Computed values

Task: estimate the r²SCAN result for the La-Rh-Ag-Zn compound La2RhAgZn in P2_1/m.
Answer: La 5d electron count per atom (filled states) 2.2, occupied La 5d band centre relative to E_F -2.07 eV, La 4f electron count per atom (filled states) 0.2, occupied La 4f band centre relative to E_F -1.92 eV, Rh 4d electron count per atom (filled states) 8.3 and occupied Rh 4d band centre relative to E_F -2.68 eV

Task: estimate the r²SCAN result for AsFeS in Pmn2_1.
Answer: Fe 3d electron count per atom (filled states) 6.9, occupied Fe 3d band centre relative to E_F -2.31 eV, As 4s electron count per atom (filled states) 1.7, occupied As 4s band centre relative to E_F -11.46 eV, As 4p electron count per atom (filled states) 3.3 and occupied As 4p band centre relative to E_F -4.17 eV

Task: estimate the r²SCAN result for Si2Te2Ti5 in Cmce.
Answer: real permittivity ε′ at 633 nm -0.25 and ε_2 at 633 nm 15

Q: What does r²SCAN give for yttrium magnesium platinum silicide (YMgPt4Si2) in Amm2?
A: The DOS at E_F is 0.30 per eV per atom.

Q: What does r²SCAN+rVV10 give for calcium carbide (CaC18) in P-62m?
A: The V_zz at the Ca nucleus is -3.57 ×10²¹ V/m², the η_Q(Ca) is 0.00, the abs(C_Q) for Ca is 3.52 MHz and the highest Ca NQR frequency is 0.755 MHz.

Q: What does r²SCAN give for the Ti-V-Ru compound Ti4VRu3 in Pmmm?
A: The DOS at E_F is 0.46 per eV per atom.

Task: estimate the r²SCAN result for Lu2O7Si2 in C2/m.
Answer: electron effective mass at 18° from the a axis 0.47 m0, effective mass of electrons at an angle of 18° to the normal of the ab plane 0.50 m0 and electron effective mass along b 0.51 m0

Q: What does r²SCAN give for the Sr-Pt-Ag-In compound Sr2Pt4AgIn3 in P-4m2?
A: The DOS at E_F is 0.39 per eV per atom.